According to r2SCAN + Landauer transport, the Cu/O/Cu sandwich with fcc (111) leads and an O coverage of 28.6 atoms/nm² (bottom-up stacking order, aligned close-packed rows, the two electrodes twinned with respect to each other) (remark: this method missed its lab check on sharp joins of pure metals; an idealized interface; a lower structure may exist) has an ASR (area-specific resistance) of 71.8 fΩ m², a R̄ of 98.8 % and a Landauer conductance per unit area of 0.01375 ×10¹⁵ S/m².

At the r2SCAN + Landauer transport level, a twin boundary on the (21-31) plane of hcp Ti (remark: this method missed its lab check; may depend on the cell's size) shows an ASR (area-specific resistance) of 3.40 fΩ m², a R̄ of 67.3 % and a Landauer conductance per unit area of 0.1983 ×10¹⁵ S/m².

According to r2SCAN + Landauer transport, the CsCl-type RuAl(110) / 12.7 N atoms per nm² / CsCl-type RuAl(110) junction (listed from the bottom up, close-packed rows parallel) (remark: this method missed its lab check on sharp joins of pure metals; an idealized interface; it has moments that may be an artifact; a lower structure may exist) has an ASR (area-specific resistance) of 3.11 fΩ m², a R̄ of 80.8 % and a Landauer conductance per unit area of 0.2601 ×10¹⁵ S/m².

According to PBEsol + Landauer transport, the fcc Ag(111) / bcc W(110) junction (bottom-to-top order, commensurate at 14:15 surface unit cells, ≤1.6% strain, close-packed directions aligned) (remark: the same calculation in r2SCAN missed its lab check; an idealized interface) has an ASR (area-specific resistance) of 3.17 fΩ m², a mean electron reflection probability for incidence from the lower Ag of 73.1 %, an average reflection probability R for electrons incident from the upper W side of 74.2 % and a Landauer conductance per unit area of 0.2320 ×10¹⁵ S/m².

At the LAK + Landauer transport level, the Σ59 (7-13)[11-2] symmetric tilt grain boundary in fcc Au (remark: the same calculation in r2SCAN missed its lab check; a lower structure may exist) shows an ASR (area-specific resistance) of 0.220 fΩ m², a R̄ of 16.4 % and a Landauer conductance per unit area of 0.7433 ×10¹⁵ S/m².

At the PBEsol + Landauer transport level, the (30-31)[1-210] symmetric tilt grain boundary in hcp Hf (remark: the same calculation in r2SCAN missed its lab check) shows an ASR (area-specific resistance) of 2.80 fΩ m², a R̄ of 59.3 % and a Landauer conductance per unit area of 0.2116 ×10¹⁵ S/m².